Simulation summary

At the r²SCAN+SOC level, Sr5CaTe6 [C2/m] shows a Seebeck coefficient at zero doping and 900 K with 1/τ(E) ∝ DOS(E) of -215 μV/K.
According to HSE06+SOC, LaP7 [P2_1/c] has a Seebeck coefficient at zero doping and 900 K with 1/τ(E) ∝ DOS(E) of -660 μV/K.
At the HSE06+SOC level, AlCuGeTe4 [I-4] shows a Seebeck coefficient at zero doping and 300 K with 1/τ(E) ∝ DOS(E) of 263 μV/K, a Seebeck coefficient at zero doping and 600 K with 1/τ(E) ∝ DOS(E) of -60 μV/K and a Seebeck coefficient at zero doping and 900 K with 1/τ(E) ∝ DOS(E) of -106 μV/K.
At the r²SCAN+SOC level, Zn2CdSe3 [Cc] shows a Seebeck coefficient at zero doping and 900 K with 1/τ(E) ∝ DOS(E) of -795 μV/K.
According to HSE06+SOC, AgNa2Sb [Cmcm] has a Seebeck coefficient at zero doping and 600 K with 1/τ(E) ∝ DOS(E) of -186 μV/K and a Seebeck coefficient at zero doping and 900 K with 1/τ(E) ∝ DOS(E) of -308 μV/K.
According to r²SCAN+SOC, LiTbGe [P-62m] (remark: The undoped crystal's own electrons and holes change the coefficient by 10 μV/K or more up to 10²⁰ per cm³ at 300 K, up to 10²⁰ at 600 K and up to 10²¹ at 900 K, and the second set's often at heavier doping and lower temperature too. Those values, of which some even have their sign reversed, hang on the overlap, and on giving electrons and holes the same relaxation time. r2SCAN can close a real gap. In the DFT code and without spin-orbit coupling, HSE06 gives these bands no gap) has a Seebeck coefficient at zero doping and 300 K with 1/τ(E) ∝ DOS(E) of -75 μV/K, a Seebeck coefficient at zero doping and 600 K with 1/τ(E) ∝ DOS(E) of -63 μV/K and a Seebeck coefficient at zero doping and 900 K with 1/τ(E) ∝ DOS(E) of -54 μV/K.
At the HSE06+SOC level, ordered CdTe0.5Se0.5 [P3m1] shows a Seebeck coefficient at zero doping and 600 K with 1/τ(E) ∝ DOS(E) of -663 μV/K and a Seebeck coefficient at zero doping and 900 K with 1/τ(E) ∝ DOS(E) of -453 μV/K.
According to HSE06+SOC, SnHg2Se4 [I-4] has a Seebeck coefficient at zero doping and 600 K with 1/τ(E) ∝ DOS(E) of -770 μV/K and a Seebeck coefficient at zero doping and 900 K with 1/τ(E) ∝ DOS(E) of -511 μV/K.